Crystal & Symmetry & Theory & Calculated bandgap [eV] \\
\hline
trigonal Ta$_2$SrCa$_3$O$_9$ & P-3m1 & TPSS & 3.56 \\